{"compound": "hydroxylated (101) face of α-cristobalite SiO2 with 4.9 OH nm⁻² present as single silanols", "system": "band of the antisymmetric deformation of CH3 bonded to O (6 modes per cell) at the reacting site before the step O-Hf(OMe)3* + H2O → O-Hf(OH)(OMe)2* + MeOH (earlier: Hf(OMe)4 monomer binds at O-H and loses OMe as MeOH), 1.6 nm² supercell", "method": "r2SCAN+rVV10", "remark": "such values missed their lab check in r2SCAN+rVV10", "minimum harmonic wavenumber among the band's modes [cm-1]": 1485, "harmonic frequency ω of the band's highest-frequency mode [cm-1]": 1489}